Calculated properties

- platinum at the coincidence-lattice interface of molybdenum (110) with the (0001) face of β-phase Si₃N₄, substituting on the most open Mo site, one solute atom per 1.05 nm², matched at 15:2 surface cells, rotated by 19.5°, Si₃N₄ strained by 3.6% and 1.5%: DFT (r2SCAN) (remark: not checked against measurements; an idealized interface, with no sites tried inside the Si3N4) segregation energy from a substitutional site in bulk Mo (negative if bound) -0.79 eV
- Hf at the Σ9 (114)[1-10] symmetric tilt grain boundary in bcc Mo, one solute atom per 0.84 nm²: DFT (PBEsol) (remark: the same calculation in r2SCAN missed its lab check) segregation energy from a substitutional site in bulk Mo (negative if bound) (most stable site) -1.21 eV
- Ga at the coincidence boundary between Mo (110) and TiN (001), lowest-energy interstitial site, 1 solute per 0.84 nm², 12:10 surface-cell coincidence, twist 26.2°, TiN strain -1.9% and -4.1%: DFT (r2SCAN) (remark: not checked against measurements; an idealized interface, with no sites tried inside the TiN) segregation energy from a substitutional site in bulk Mo (negative if bound) -0.60 eV
- Ag at the coincidence interface of Mo(110) with O-terminated α-quartz SiO2(0001), substituting on the most open Mo site, one solute atom per 1.19 nm², matched at 17:6 surface cells, rotated by 4.7°, SiO2 strained by -0.9% and -4.3%: DFT (r2SCAN) (remark: not checked against measurements; an idealized interface, with no sites tried inside the SiO2; the partner has distorted) segregation energy from a substitutional site in bulk Mo (negative if bound) -0.37 eV